DFT results

Calculations on Zr(Pb)⁰ in tetragonal Zr₂PbO₂ (space group I4/mmm) (25-atom supercell) with HSE (remark: doubtful: the average over energy may be far from the value at the Fermi level itself, and can even change the other way) yield a density of states N(E) averaged over approximately EF ± 0.4 eV of 0.356 states/eV per atom. With rVV10, we obtain for tetragonal LaNi₂Si₂ (space group P4/nmm) a density of states N(E) averaged over approximately EF ± 0.4 eV of 0.644 states/eV per atom. With vdW-DF3-opt2, we obtain for Al substituting for Pd (11-fold site) in Pd2Si (space group P-62m) (2.78% Al) a density of states N(E) averaged over approximately EF ± 0.4 eV of 0.166 states/eV per atom. Calculations on a neutral O interstitial in TaAu2Cu (space group P4/mmm) (32-atom cell) with r²SCAN+rVV10 yield a density of states N(E) averaged over approximately EF ± 0.4 eV of 0.528 states/eV per atom. With r²SCAN, we obtain for Nᵢ⁰ in tetragonal FeRh₄ (space group I4/mmm) (25-atom supercell) (remark: not the ground state) a density of states N(E) averaged over approximately EF ± 0.4 eV of 1.118 states/eV per atom, an electron spin polarization in an energy window around EF of -3.53 %, a net spin magnetization integrated over the cell of 16.99 μB and a largest atomic spin magnetic moment of 3.292 μB. With GGA-PBEsol, we obtain for Au(Pd)⁰ (site 1 of 2) in tetragonal Pd₃Au (space group I4/mmm) (32-atom supercell) a density of states N(E) averaged over approximately EF ± 0.4 eV of 1.391 states/eV per atom. With BEEF-vdW, we obtain for V(Co)⁰ in orthorhombic HfCoAs (space group Pnma) (24-atom supercell) a density of states N(E) averaged over approximately EF ± 0.4 eV of 0.494 states/eV per atom. Calculations on In(Ta) in rhombohedral TaRe₃S₄Te₄ (space group R3m) (1 in every 4 substituted) with HSE yield a density of states N(E) averaged over approximately EF ± 0.4 eV of 0.274 states/eV per atom. With TM, we obtain for Cd(Ag) (site 2 of 4) in tetragonal Ag₉Ga₂Sn (space group P4/mmm) (1 in every 18 substituted) (remark: doubtful: the cell isn't fully relaxed) a density of states N(E) averaged over approximately EF ± 0.4 eV of 0.295 states/eV per atom. With GGA-PBEsol, we obtain for As(Au) in A15 Ta₃Au (space group Pm3̄n) (1 in every 8 substituted) a density of states N(E) averaged over approximately EF ± 0.4 eV of 1.034 states/eV per atom. With r²SCAN, we obtain for hexagonal TaW₂MoSe₈ (space group P6̄m2) a density of states N(E) averaged over approximately EF ± 0.4 eV of 0.204 states/eV per atom. Calculations on tetragonal Ti₅MoCo₄ (space group P4/mmm) with N12 yield a density of states N(E) averaged over approximately EF ± 0.4 eV of 1.149 states/eV per atom. With GAM, we obtain for V(O)⁰ (site 1 of 4) in rhombohedral Cu₂ZnO₄ (space group R3m) (28-atom supercell) a density of states N(E) averaged over approximately EF ± 0.4 eV of 0.665 states/eV per atom. Calculations on BaSr2Pd (space group Cmcm) with DFT-LDA yield a density of states N(E) averaged over approximately EF ± 0.4 eV of 0.640 states/eV per atom. Calculations on tetragonal WFeIr₂ (space group P4/mmm) with OFR2 yield a density of states N(E) averaged over approximately EF ± 0.4 eV of 0.640 states/eV per atom. Calculations on Mg substituting for Al (6-fold site) in δ-Pd2Al3 (space group P-3m1) (1 in 27) with r²SCAN yield a density of states N(E) averaged over approximately EF ± 0.4 eV of 0.228 states/eV per atom. Calculations on Br(Te) (3-fold site) in rhombohedral Sn₂Te₃ (space group R3̄m) (1 in every 21 substituted) with r²SCAN+rVV10 yield a density of states N(E) averaged over approximately EF ± 0.4 eV of 0.452 states/eV per atom. Calculations on D03 Cu₃Al with SCAN yield a density of states N(E) averaged over approximately EF ± 0.4 eV of 0.254 states/eV per atom. Calculations on Mn substituting for Fe in L10 NiFe (space group P4/mmm) (1 in 16) with GGA-PBEsol yield a density of states N(E) averaged over approximately EF ± 0.4 eV of 0.907 states/eV per atom, an electron spin polarization in an energy window around EF of -10.85 %, a net spin magnetization integrated over the cell of 49.84 μB and a largest atomic spin magnetic moment of 2.581 μB. With GGA-PBEsol, we obtain for Ga(Si) in rhombohedral Ca₂Pd₃Si (space group R3̄m) (1 in every 4 substituted) a density of states N(E) averaged over approximately EF ± 0.4 eV of 0.354 states/eV per atom. With rev-vdW-DF2, we obtain for Co2AgCu3 (space group P3m1) a density of states N(E) averaged over approximately EF ± 0.4 eV of 0.585 states/eV per atom, an electron spin polarization in an energy window around EF of -43.68 % and a largest atomic spin magnetic moment of 1.636 μB. With r²SCAN, we obtain for tetragonal MgTiRhPt (space group P4̄2m) (remark: doubtful) a density of states N(E) averaged over approximately EF ± 0.4 eV of 0.616 states/eV per atom. With GGA-PBEsol, we obtain for La2Ni3PdAu3 (space group Cm) a density of states N(E) averaged over approximately EF ± 0.4 eV of 0.567 states/eV per atom. With HISS+SOC, we obtain for Cl(S) (next to 1 Hf and 2 Ta) in triclinic HfTa₂Pt₂S₁₀ (space group P1̄) (1 in every 20 substituted) a density of states N(E) averaged over approximately EF ± 0.4 eV of 0.205 states/eV per atom. With rev-vdW-DF2, we obtain for Mo(Zr) in cubic Sr₂ZrAlO₆ (space group Fm3̄m) (1 in every 4 substituted) a density of states N(E) averaged over approximately EF ± 0.4 eV of 0.317 states/eV per atom. With DFT-LDA, we obtain for 1T-platinum diselenide a density of states N(E) averaged over approximately EF ± 0.4 eV of 0.259 states/eV per atom. Calculations on Nb(Zr) (14-fold site) in orthorhombic ZrCoSi₂ (space group Immm) (1 in every 8 substituted) with HSE yield a density of states N(E) averaged over approximately EF ± 0.4 eV of 0.263 states/eV per atom. With HISS, we obtain for V(N)⁰ in hexagonal Zr₄InGeN₂ (space group P6̄m2) (32-atom supercell) a density of states N(E) averaged over approximately EF ± 0.4 eV of 0.388 states/eV per atom. With GGA-PBEsol, we obtain for hexagonal HfCo₆Si₆ (space group P6/mmm) a density of states N(E) averaged over approximately EF ± 0.4 eV of 0.612 states/eV per atom. With r²SCAN, we obtain for V(Sc)⁰ (next to 4 Co, 6 Sc and 4 Zn) in tetragonal Sc₃CoZn₂ (space group P4/mmm) (24-atom supercell) a density of states N(E) averaged over approximately EF ± 0.4 eV of 0.660 states/eV per atom, an electron spin polarization in an energy window around EF of 6.05 % and a largest atomic spin magnetic moment of 1.284 μB. Calculations on V(Zr)⁰ (next to 3 C and 3 N) in hexagonal Zr₃NbC₂N₂ (space group P6̄m2) (32-atom supercell) with r²SCAN-L yield a density of states N(E) averaged over approximately EF ± 0.4 eV of 0.304 states/eV per atom. Calculations on Au(Pt) (site 1 of 4) in monoclinic CoPt₄Ni₃Si₈ (space group Pm) (1 in every 8 substituted) with optB88-vdW yield a density of states N(E) averaged over approximately EF ± 0.4 eV of 0.273 states/eV per atom.